Relaxed structures from a DFT study of these cases:
- an N vacancy with added Cl near the interface of SiO2 on the polar faces of GaN
- an N vacancy near the interface of SiO2 on the polar faces of GaN

They can include metastable forms and reference structures, such as a clean host or a free molecule. Learned potentials proposed many of the starting structures, and made any amorphous part.

A periodic cell (ClGa79H6N74O73Si33, charge +2), relaxed in r2SCAN:
266
Lattice="11.4786 0 0 -0.4415 11.4701 0 0.483 -0.349 25.1699" pbc="T T T"
N 2.304 8.863 0.435
N 8.461 7.214 0.512
N 4.599 11.131 0.594
N 9.385 4.196 0.705
N 6.253 4.898 0.748
N 3.228 5.75 0.713
N 0.122 6.494 0.717
N 5.415 8.031 0.681
N 1.017 3.483 0.848
N 10.713 9.575 0.826
N 7.725 10.37 0.844
N 1.89 0.475 0.853
N 10.322 1.203 0.902
N 7.202 1.941 0.893
N 4.116 2.741 0.968
Ga 1.887 7.078 1.248
Ga 10.256 7.747 1.238
Ga 4.076 9.367 1.198
Ga 3.724 0.899 1.329
Ga 11.128 4.751 1.347
Ga 8.019 5.445 1.257
Ga 7.202 8.564 1.311
Ga 1.034 10.104 1.306
Ga 6.761 0.129 1.366
Ga 8.983 2.441 1.424
Ga 2.769 4.014 1.426
Ga 5.002 6.221 1.355
Ga 0.568 1.719 1.492
Ga 5.887 3.201 1.516
Ga 9.46 10.906 1.477
N 1.911 7.062 3.244
N 10.26 7.788 3.246
N 4.1 9.334 3.215
N 6.762 0.137 3.341
N 3.689 0.906 3.328
N 11.158 4.733 3.318
N 8.068 5.506 3.265
N 4.996 6.271 3.307
N 7.2 8.55 3.28
N 1.033 10.084 3.278
N 0.591 1.692 3.423
N 8.962 2.444 3.388
N 5.881 3.204 3.438
N 2.777 3.995 3.37
N 9.428 10.861 3.41
Ga 1.924 0.392 3.944
Ga 9.387 4.243 3.939
Ga 3.228 5.789 3.93
Ga 0.137 6.533 3.871
Ga 8.515 7.273 3.917
Ga 5.419 8.064 3.895
Ga 2.359 8.831 3.912
Ga 10.752 9.56 3.918
Ga 7.648 10.335 3.946
Ga 4.556 11.095 3.938
Ga 10.298 1.179 4.013
Ga 7.202 1.912 3.998
Ga 4.095 2.694 3.981
Ga 1.013 3.487 3.983
Ga 6.318 5.01 3.96
N 1.913 0.395 5.915
N 4.097 2.708 5.947
N 1.019 3.473 5.932
N 9.389 4.234 5.907
N 6.308 5.011 5.928
N 3.252 5.781 5.893
N 0.156 6.525 5.862
N 8.52 7.282 5.92
N 5.434 8.06 5.888
N 2.366 8.841 5.893
N 10.764 9.577 5.884
N 7.657 10.341 5.92
N 4.567 11.103 5.92
N 10.304 1.162 5.979
N 7.194 1.926 5.952
Ga 3.673 0.908 6.522
Ga 0.609 1.68 6.545
Ga 8.961 2.443 6.535
Ga 5.874 3.221 6.541
Ga 2.778 4.013 6.527
Ga 11.161 4.74 6.495
Ga 8.065 5.483 6.53
Ga 1.93 7.049 6.487
Ga 10.318 7.807 6.465
Ga 7.184 8.577 6.515
Ga 4.13 9.327 6.549
Ga 1.029 10.095 6.543
Ga 9.433 10.821 6.546
Ga 6.776 0.139 6.555
Ga 5 6.289 6.563
N 1.951 7.059 8.437
N 10.314 7.81 8.444
N 6.798 0.139 8.529
N 3.673 0.922 8.487
N 0.627 1.681 8.531
N 8.953 2.43 8.489
N 5.874 3.235 8.512
N 2.76 4.043 8.487
N 11.145 4.723 8.453
N 8.055 5.481 8.543
N 7.207 8.575 8.521
N 4.162 9.331 8.545
N 1.026 10.101 8.539
N 9.459 10.793 8.524
N 5.018 6.295 8.567
Ga 8.549 7.283 8.848
Ga 10.299 1.147 9.033
Ga 4.072 2.742 9.047
Ga 0.172 6.519 8.97
Ga 7.185 1.943 9.128
Ga 1.014 3.498 9.108
Ga 9.4 4.196 9.113
Ga 2.363 8.828 9.091
Ga 4.574 11.155 9.097
Ga 1.946 0.4 9.162
Ga 6.28 4.988 9.227
Ga 3.239 5.796 9.173
Ga 5.484 8.053 9.22
Ga 10.777 9.528 9.229
Ga 7.696 10.345 9.193
N 0.277 6.468 10.828
N 3.991 2.788 10.942
N 10.321 1.117 10.951
N 7.15 1.978 11.102
N 0.954 3.493 11.133
N 9.395 4.12 11.082
N 2.385 8.872 11.053
N 7.746 10.412 11.148
N 4.551 11.207 11.081
N 3.268 5.813 11.157
N 1.974 0.446 11.261
N 6.203 4.946 11.278
Cl 8.564 7.313 11.287
N 5.468 8.11 11.292
N 10.866 9.46 11.281
Ga 0.549 1.673 11.485
Ga 4.109 9.421 11.477
Ga 11.121 4.832 11.57
Ga 1.954 7.075 11.643
Ga 6.786 0.22 11.743
Ga 3.766 1.076 11.731
Ga 8.987 2.304 11.689
Ga 5.703 3.102 11.729
Ga 2.742 4.024 11.796
Ga 9.556 10.831 11.776
Ga 7.967 5.061 11.902
Ga 1.128 10.125 11.916
Ga 4.955 6.306 12.022
Ga 10.964 7.662 12.071
Ga 6.926 9.005 12.197
H 1.112 7.518 13.002
O 10.689 5.986 13.091
O 4.941 1.984 13.195
H 2.72 3.921 13.316
O 6.092 10.727 13.29
O 10.684 -0.029 13.374
O 8.83 1.869 13.435
O 8.232 5.251 13.63
O 1.435 9.833 13.659
O 4.809 6.37 13.829
O 7.542 8.803 13.894
Si 9.678 0.817 14.34
Si 9.665 5.533 14.305
Si 6.997 10.191 14.587
Si 4.986 2.396 14.812
O 6.083 3.611 14.85
O 3.058 8.028 14.795
Si 2.326 9.48 14.945
O 10.204 4.185 14.956
O 3.479 10.627 14.987
O 8.185 11.215 14.966
Si 3.874 6.654 15.131
O 3.535 2.884 15.312
O 2.776 5.438 15.271
O 9.655 6.797 15.299
O 10.527 1.617 15.459
O 5.469 1.13 15.683
O 1.001 3.382 15.705
O 5.936 10.104 15.793
Si 2.494 3.973 15.934
Si 10.903 3.116 15.957
O 7.353 5.862 16
Si 4.639 11.055 16.035
Si 6.774 4.328 16.15
O 1.482 9.505 16.3
Si 8.511 6.946 16.439
O 4.699 6.797 16.549
O 8.182 8.529 16.635
O 7.905 3.319 16.693
O 10.467 9.893 16.874
O 5.589 4.457 17.248
O 10.342 3.298 17.477
O 2.651 4.107 17.507
Si 0.46 9.594 17.53
Si 8.995 9.649 17.515
O 4.11 10.86 17.531
O 8.057 10.95 17.704
Si 5.236 5.933 17.855
O 9.096 6.469 17.863
Si 8.803 3.189 18.054
O 0.479 8.174 18.321
O 0.903 10.803 18.53
O 6.584 6.421 18.659
O 8.526 1.808 18.821
Si 2.723 4.859 18.925
O 4.052 5.797 18.934
Si 7.968 0.305 19.013
O 9.335 9.173 19.025
Si 4.826 -0.16 19.071
O 6.377 0.262 19.142
O 8.347 4.359 19.085
Si 8.116 5.968 19.063
O 1.432 5.802 19.157
O 3.966 1.185 19.337
Si 0.966 7.29 19.595
O 2.84 3.659 19.975
O 3.991 10.045 20.023
Si 1.165 -0.146 20.07
O 2.251 8.023 20.243
O 1.61 1.39 20.319
Si 3.078 2.111 20.337
Si 9.398 10.093 20.372
O 8.111 11.067 20.355
O 8.575 6.622 20.455
O 10.658 11.096 20.462
O 11.214 7.11 20.652
Si 2.837 9.36 20.946
O 1.634 10.435 21.06
Si 9.755 7.354 21.298
O 9.468 8.941 21.487
O 3.911 2.223 21.715
O 5.356 0.067 22.306
O 3.236 8.932 22.468
Si 4.827 1.492 22.811
O 9.657 6.742 22.82
O 5.732 8.969 23.393
O 4.93 4.485 23.497
O 11.073 4.585 23.544
O 1.112 7.653 23.513
O 6.044 2.247 23.585
O 9.772 2.228 23.626
O 8.371 4.428 23.642
O 2.331 5.046 23.558
O 1.131 1.2 23.732
O 6.972 6.564 23.652
Ga 5.607 10.713 23.745
O 7.795 -0.241 23.801
O 4.275 6.923 23.8
O 8.321 8.634 23.84
Si 2.284 8.704 23.777
O 9.922 10.652 23.827
Ga 0.765 5.901 23.913
Si 8.528 7.046 23.936
O 1.632 10.201 23.883
O 3.717 1.013 23.967
Si 9.797 3.77 24.043
Ga 6.61 4.015 23.956
Ga 10.864 0.897 24.088
Si 3.782 5.391 24.079
Si 5.737 7.569 24.073
Si 8.452 10.172 24.236
Si 2.315 0.28 24.258
H 7.656 1.564 25.036
H 1.511 3.079 24.993
H 11.144 9.346 24.978
H 4.688 2.421 25.122

A periodic cell (ClGa79H6N74O73Si33, charge +2), relaxed in r2SCAN:
266
Lattice="11.4786 0 0 -0.4415 11.4701 0 0.483 -0.349 25.1699" pbc="T T T"
N 2.299 8.853 0.438
N 8.456 7.205 0.511
N 4.59 11.12 0.598
N 9.378 4.187 0.706
N 3.22 5.74 0.716
N 0.117 6.486 0.718
N 5.407 8.019 0.685
N 1.009 3.473 0.848
N 6.246 4.888 0.751
N 10.706 9.565 0.827
N 7.717 10.359 0.845
N 1.883 0.466 0.852
N 10.313 1.194 0.905
N 7.193 1.931 0.897
N 4.106 2.731 0.97
Ga 10.249 7.737 1.241
Ga 4.069 9.356 1.203
Ga 3.716 0.889 1.332
Ga 11.121 4.743 1.348
Ga 8.011 5.437 1.259
Ga 1.88 7.068 1.253
Ga 7.195 8.553 1.313
Ga 1.026 10.094 1.306
Ga 6.753 0.118 1.369
Ga 8.973 2.433 1.425
Ga 2.76 4.005 1.429
Ga 4.994 6.21 1.36
Ga 0.56 1.709 1.493
Ga 5.877 3.191 1.519
Ga 9.452 10.896 1.478
N 1.899 7.05 3.249
N 10.249 7.776 3.248
N 4.088 9.323 3.22
N 6.748 0.125 3.342
N 3.676 0.896 3.33
N 11.146 4.723 3.317
N 8.055 5.496 3.267
N 4.982 6.26 3.312
N 7.187 8.539 3.283
N 1.021 10.073 3.278
N 0.579 1.681 3.423
N 8.948 2.434 3.389
N 5.865 3.193 3.442
N 2.764 3.983 3.372
N 9.415 10.849 3.411
Ga 1.911 0.38 3.946
Ga 9.376 4.234 3.94
Ga 3.214 5.775 3.938
Ga 0.124 6.52 3.877
Ga 8.503 7.263 3.92
Ga 5.406 8.053 3.9
Ga 2.346 8.819 3.917
Ga 10.741 9.548 3.919
Ga 7.634 10.324 3.946
Ga 4.542 11.085 3.943
Ga 10.285 1.169 4.012
Ga 7.187 1.902 3.999
Ga 4.079 2.683 3.988
Ga 1 3.476 3.985
Ga 6.305 4.999 3.963
N 1.896 0.381 5.915
N 1.001 3.461 5.931
N 9.375 4.226 5.907
N 6.289 4.999 5.931
N 3.233 5.764 5.903
N 0.139 6.51 5.869
N 8.505 7.273 5.923
N 5.416 8.046 5.893
N 2.349 8.828 5.899
N 10.75 9.563 5.885
N 7.638 10.329 5.92
N 4.548 11.092 5.926
N 10.285 1.151 5.976
N 7.172 1.915 5.951
N 4.075 2.696 5.956
Ga 3.651 0.895 6.534
Ga 0.595 1.669 6.543
Ga 8.94 2.435 6.527
Ga 5.852 3.209 6.544
Ga 2.752 3.997 6.545
Ga 11.148 4.723 6.507
Ga 8.047 5.473 6.53
Ga 1.913 7.036 6.494
Ga 10.304 7.794 6.469
Ga 7.166 8.566 6.516
Ga 9.416 10.808 6.538
Ga 6.757 0.128 6.556
Ga 4.981 6.275 6.569
Ga 4.112 9.316 6.553
Ga 1.013 10.085 6.55
N 1.932 7.044 8.444
N 6.776 0.126 8.534
N 3.644 0.906 8.5
N 0.606 1.664 8.515
N 8.924 2.427 8.474
N 5.846 3.223 8.515
N 2.723 4.022 8.51
N 11.132 4.699 8.468
N 8.031 5.473 8.539
N 10.298 7.795 8.451
N 7.187 8.564 8.524
N 1.007 10.092 8.548
N 9.44 10.777 8.514
N 4.993 6.279 8.575
N 4.142 9.319 8.55
Ga 8.529 7.272 8.846
Ga 10.279 1.143 9.001
Ga 0.155 6.498 8.976
Ga 7.162 1.934 9.121
Ga 4.045 2.727 9.057
Ga 9.376 4.189 9.107
Ga 2.342 8.815 9.092
Ga 4.549 11.143 9.103
Ga 1.909 0.398 9.192
Ga 0.98 3.452 9.159
Ga 6.26 4.975 9.23
Ga 3.213 5.775 9.186
Ga 5.462 8.04 9.22
Ga 10.759 9.518 9.225
Ga 7.681 10.336 9.187
N 0.259 6.446 10.835
N 10.263 1.119 10.89
N 3.963 2.771 10.953
N 7.121 1.97 11.097
N 9.364 4.126 11.072
N 2.367 8.85 11.054
N 4.529 11.19 11.095
N 0.901 3.42 11.196
N 3.24 5.785 11.175
N 7.738 10.4 11.151
N 1.935 0.433 11.268
N 6.183 4.932 11.28
Cl 8.55 7.302 11.287
N 5.451 8.097 11.294
N 10.848 9.46 11.309
Ga 4.089 9.402 11.479
Ga 8.955 2.309 11.649
Ga 11.101 4.804 11.578
Ga 1.931 7.058 11.644
Ga 6.768 0.211 11.73
Ga 3.729 1.059 11.73
Ga 0.448 1.581 11.672
Ga 5.675 3.091 11.734
Ga 9.556 10.861 11.732
Ga 2.697 3.988 11.816
Ga 7.943 5.052 11.912
Ga 1.13 10.111 11.924
Ga 4.935 6.286 12.021
Ga 10.947 7.648 12.075
Ga 6.924 8.981 12.182
H 1.069 7.552 12.998
O 10.676 5.973 13.088
O 10.901 0.272 13.225
O 4.937 1.997 13.209
H 2.71 3.904 13.338
O 6.139 10.782 13.309
O 8.88 1.944 13.425
O 8.223 5.249 13.639
O 1.502 9.888 13.667
O 4.84 6.36 13.831
O 7.537 8.791 13.879
Si 9.786 0.914 14.281
Si 9.656 5.543 14.307
Si 7.09 10.223 14.547
Si 4.998 2.421 14.819
O 3.081 8.026 14.756
O 8.404 11.151 14.781
O 6.092 3.638 14.855
Si 2.394 9.495 14.942
O 10.205 4.215 14.985
O 3.592 10.594 14.986
Si 3.9 6.663 15.122
O 3.547 2.901 15.331
O 2.798 5.456 15.272
O 9.66 6.824 15.281
O 10.557 1.658 15.48
O 5.492 1.168 15.701
O 1.016 3.424 15.719
O 6.091 10.216 15.809
Si 2.514 3.999 15.944
Si 10.923 3.162 15.982
O 7.367 5.896 16.002
Si 4.728 11.077 16.037
Si 6.788 4.36 16.149
O 1.558 9.521 16.303
Si 8.53 6.978 16.434
O 4.718 6.831 16.541
O 8.228 8.567 16.629
O 7.923 3.354 16.696
O 10.535 9.893 16.858
O 5.606 4.493 17.251
O 10.359 3.336 17.499
O 2.669 4.14 17.515
Si 0.523 9.592 17.525
Si 9.061 9.676 17.505
O 4.181 10.848 17.524
O 8.151 11.001 17.681
Si 5.255 5.972 17.851
O 9.116 6.496 17.857
Si 8.814 3.227 18.061
O 0.528 8.167 18.308
O 0.955 10.796 18.534
O 6.603 6.467 18.65
O 8.542 1.845 18.825
Si 2.759 4.88 18.936
O 4.073 5.839 18.932
Si 8.023 0.327 18.998
O 9.391 9.2 19.017
Si 4.881 -0.169 19.067
O 6.435 0.247 19.128
O 8.351 4.396 19.09
Si 8.131 6.005 19.058
O 1.462 5.806 19.197
O 4.022 1.178 19.333
Si 0.993 7.301 19.605
O 2.915 3.67 19.968
O 4.039 10.039 20.021
Si 1.217 -0.129 20.065
O 1.651 1.415 20.281
Si 3.128 2.116 20.321
O 2.266 8.051 20.254
O 8.168 11.094 20.34
O 8.588 6.66 20.449
Si 9.448 10.114 20.37
O 10.714 11.107 20.469
O 11.228 7.131 20.649
Si 2.876 9.378 20.955
O 1.699 10.481 21.068
Si 9.771 7.375 21.3
O 9.495 8.963 21.488
O 3.935 2.217 21.713
O 5.358 0.055 22.313
O 3.252 8.938 22.479
Si 4.832 1.481 22.817
O 9.661 6.747 22.816
O 5.737 8.958 23.398
O 4.927 4.473 23.503
O 11.066 4.582 23.546
O 1.123 7.641 23.505
O 6.046 2.235 23.596
O 9.769 2.223 23.625
O 8.368 4.424 23.642
O 2.328 5.032 23.56
O 1.125 1.19 23.73
O 6.971 6.556 23.652
O 7.79 -0.249 23.804
O 4.272 6.911 23.801
O 8.322 8.627 23.834
Si 2.288 8.697 23.778
O 9.916 10.647 23.83
Ga 5.603 10.699 23.754
Ga 0.765 5.893 23.915
Si 8.527 7.039 23.933
O 1.626 10.19 23.883
O 3.712 1.005 23.964
Si 9.792 3.764 24.045
Ga 6.608 4.006 23.961
Ga 10.858 0.891 24.091
Si 3.778 5.38 24.082
Si 5.734 7.557 24.077
Si 8.447 10.164 24.238
Si 2.31 0.27 24.256
H 7.644 1.555 25.04
H 1.504 3.069 24.994
H 11.136 9.336 24.979
H 4.677 2.412 25.125

A periodic cell (ClGa79H6N74O73Si33), relaxed in r2SCAN:
266
Lattice="11.4786 0 0 -0.4415 11.4701 0 0.483 -0.349 25.1699" pbc="T T T"
N 2.282 8.869 0.417
N 8.444 7.226 0.497
N 4.578 11.132 0.575
N 9.362 4.204 0.681
N 6.234 4.905 0.727
N 3.206 5.756 0.695
N 0.099 6.501 0.694
N 5.397 8.034 0.665
N 1.869 0.483 0.832
N 0.995 3.492 0.825
N 10.693 9.584 0.805
N 7.705 10.372 0.815
N 10.299 1.212 0.883
N 7.179 1.947 0.871
N 4.092 2.75 0.945
Ga 1.863 7.082 1.242
Ga 10.238 7.757 1.234
Ga 4.056 9.369 1.193
Ga 3.704 0.907 1.319
Ga 11.105 4.759 1.336
Ga 7.998 5.455 1.251
Ga 4.979 6.225 1.349
Ga 7.183 8.569 1.306
Ga 1.011 10.112 1.301
Ga 6.741 0.134 1.353
Ga 8.959 2.452 1.412
Ga 2.745 4.022 1.421
Ga 0.547 1.73 1.479
Ga 5.863 3.208 1.502
Ga 9.438 10.912 1.464
N 8.042 5.52 3.244
N 1.882 7.069 3.223
N 10.234 7.799 3.225
N 4.071 9.342 3.195
N 6.732 0.148 3.315
N 3.664 0.917 3.303
N 11.13 4.746 3.292
N 4.965 6.28 3.291
N 7.172 8.56 3.262
N 1.007 10.094 3.259
N 0.566 1.706 3.398
N 8.932 2.461 3.365
N 5.851 3.215 3.415
N 2.748 4.005 3.354
N 9.399 10.871 3.386
Ga 1.898 0.405 3.935
Ga 9.364 4.261 3.939
Ga 3.196 5.799 3.936
Ga 0.107 6.543 3.875
Ga 8.492 7.287 3.919
Ga 5.39 8.073 3.894
Ga 2.33 8.835 3.911
Ga 10.725 9.569 3.916
Ga 7.617 10.347 3.937
Ga 4.526 11.104 3.933
Ga 10.271 1.194 3.998
Ga 7.172 1.925 3.987
Ga 4.066 2.704 3.979
Ga 0.98 3.503 3.982
Ga 6.292 5.021 3.954
N 0.119 6.539 5.84
N 1.884 0.412 5.883
N 10.268 1.186 5.941
N 7.157 1.942 5.926
N 4.064 2.719 5.931
N 0.977 3.494 5.913
N 9.367 4.263 5.891
N 6.278 5.025 5.905
N 3.211 5.793 5.886
N 8.493 7.303 5.9
N 5.399 8.072 5.869
N 2.332 8.84 5.873
N 10.732 9.59 5.863
N 7.613 10.358 5.892
N 4.53 11.113 5.9
Ga 3.636 0.918 6.53
Ga 0.578 1.696 6.535
Ga 8.927 2.472 6.517
Ga 5.84 3.239 6.541
Ga 2.735 4.019 6.537
Ga 11.137 4.77 6.539
Ga 8.035 5.505 6.534
Ga 1.876 7.054 6.515
Ga 10.297 7.819 6.491
Ga 7.151 8.592 6.509
Ga 1.004 10.112 6.537
Ga 9.395 10.843 6.52
Ga 6.736 0.158 6.551
Ga 4.965 6.297 6.56
Ga 4.088 9.337 6.55
N 8.907 2.477 8.445
N 1.881 7.054 8.446
N 10.289 7.834 8.444
N 6.746 0.168 8.515
N 3.635 0.929 8.481
N 0.589 1.688 8.482
N 5.837 3.26 8.496
N 2.71 4.034 8.472
N 11.126 4.761 8.482
N 8.019 5.512 8.517
N 4.98 6.3 8.538
N 7.162 8.599 8.497
N 4.113 9.34 8.529
N 1.014 10.123 8.489
N 9.402 10.833 8.46
Ga 8.52 7.315 8.854
Ga 10.258 1.189 8.986
Ga 4.034 2.753 9.044
Ga 7.157 1.978 9.121
Ga 9.376 4.233 9.123
Ga 2.302 8.817 9.102
Ga 4.527 11.159 9.111
Ga 1.892 0.419 9.188
Ga 0.963 3.48 9.16
Ga 6.254 5.011 9.234
Ga 3.188 5.794 9.169
Ga 0.118 6.557 9.155
Ga 5.431 8.059 9.197
Ga 10.75 9.591 9.207
Ga 7.659 10.378 9.158
N 10.226 1.209 10.863
N 3.976 2.783 10.927
N 0.157 6.54 11.021
N 2.321 8.813 11.035
N 7.122 2.01 11.084
N 0.911 3.418 11.134
N 9.367 4.175 11.054
N 3.231 5.778 11.088
N 10.834 9.664 11.123
N 7.7 10.438 11.123
N 4.52 11.183 11.106
N 1.946 0.455 11.239
Cl 8.532 7.332 11.222
N 5.411 8.101 11.247
N 6.196 4.963 11.286
Ga 4.025 9.389 11.463
Ga 9.564 10.934 11.645
Ga 6.761 0.245 11.712
Ga 3.72 1.079 11.718
Ga 0.441 1.596 11.662
Ga 8.952 2.38 11.666
Ga 5.67 3.123 11.725
Ga 11.136 4.823 11.658
Ga 2.683 4.013 11.768
Ga 1.869 7 11.77
Ga 1.083 10.104 11.845
Ga 7.969 5.1 11.917
Ga 4.874 6.285 11.987
Ga 6.974 8.906 12.024
Ga 10.785 7.913 12.643
O 10.99 0.351 13.162
O 4.885 2.075 13.208
H 2.709 3.959 13.291
H 1.807 7.017 13.299
O 11.098 5.182 13.434
O 6.648 -0.113 13.457
O 9.007 2.03 13.452
O 8.404 5.312 13.603
O 1.606 9.826 13.573
O 4.808 6.33 13.809
O 7.285 8.979 13.782
Si 9.883 0.935 14.26
Si 9.823 5.309 14.383
Si 7.061 10.445 14.471
O 8.521 11.142 14.736
Si 4.947 2.465 14.816
O 6.118 3.611 14.903
O 3.229 8.099 14.911
Si 2.432 9.51 14.908
O 3.583 10.662 14.961
Si 3.939 6.662 15.14
O 3.48 2.973 15.268
O 9.816 6.651 15.326
O 9.868 4.07 15.399
O 2.775 5.522 15.352
O 10.667 1.578 15.515
O 5.367 1.25 15.784
O 0.925 3.529 15.812
O 6.123 10.358 15.793
Si 2.461 4.044 15.942
Si 4.712 11.13 16.021
Si 10.88 3.07 16.131
O 7.482 5.728 16.067
Si 6.841 4.225 16.233
O 1.528 9.559 16.237
Si 8.665 6.814 16.444
O 4.821 6.751 16.541
O 8.301 8.402 16.625
O 7.856 3.137 16.861
O 10.524 9.859 16.872
O 5.645 4.408 17.317
O 2.724 4.073 17.513
Si 0.532 9.584 17.484
Si 9.056 9.56 17.495
O 4.159 10.812 17.502
O 10.365 3.075 17.686
O 8.127 10.874 17.719
Si 5.311 5.903 17.862
O 9.196 6.37 17.911
Si 8.801 3.064 18.188
O 0.574 8.168 18.297
O 0.969 10.791 18.496
O 6.654 6.384 18.686
Si 2.789 4.845 18.91
O 4.106 5.799 18.934
Si 4.842 -0.214 19.041
Si 7.992 0.182 19.044
O 8.513 1.703 18.99
O 9.403 9.085 19.012
O 1.487 5.777 19.129
Si 8.177 5.904 19.087
O 6.403 0.138 19.154
O 8.372 4.291 19.172
O 4.014 1.155 19.315
Si 1.012 7.257 19.57
Si 1.188 -0.165 20.026
O 2.889 3.645 19.967
O 3.973 10.015 20.01
O 1.651 1.365 20.288
Si 3.119 2.089 20.3
O 2.277 7.975 20.273
Si 9.459 10.021 20.345
O 8.116 10.908 20.376
O 10.668 11.093 20.384
O 8.618 6.584 20.481
O 11.258 7.039 20.623
Si 2.832 9.336 20.946
O 1.611 10.395 21.041
Si 9.816 7.307 21.297
O 9.597 8.901 21.484
O 3.933 2.206 21.689
O 5.345 0.049 22.303
O 3.231 8.943 22.478
Si 4.826 1.479 22.799
O 9.688 6.729 22.836
O 5.739 8.963 23.373
O 4.909 4.471 23.489
O 11.069 4.57 23.526
O 2.317 5.061 23.535
O 1.097 7.659 23.493
O 6.04 2.24 23.568
O 9.757 2.23 23.601
O 8.355 4.418 23.609
O 6.978 6.571 23.636
O 1.115 1.209 23.709
Ga 5.593 10.701 23.746
O 7.779 -0.24 23.777
O 4.279 6.915 23.777
O 8.333 8.643 23.791
Si 2.261 8.714 23.774
O 9.907 10.666 23.8
O 3.7 1.017 23.944
Ga 6.596 4.013 23.945
Ga 0.745 5.905 23.901
Si 8.533 7.058 23.922
O 1.607 10.211 23.862
Si 9.78 3.771 24.025
Ga 10.849 0.906 24.078
Si 3.768 5.392 24.066
Si 5.735 7.566 24.061
Si 2.296 0.288 24.242
Si 8.44 10.178 24.212
H 7.633 1.57 25.015
H 1.49 3.09 24.971
H 11.125 9.353 24.957
H 4.655 2.433 25.1
